* Hf3Ge2 in P4/mbm, Bi-on-Hf substitution (4-fold site), 1 in 18: rMS-RPBEl density of states within about 0.4 eV of the Fermi energy 0.575 states/eV per atom
* CuAu3Ag2In4Sn2 in Fmm2: PET-OMAD-S (machine-learned potential) transverse elastic wave velocity in the polycrystal 1.161 km s⁻¹, Debye temperature (elastic) 140.3 K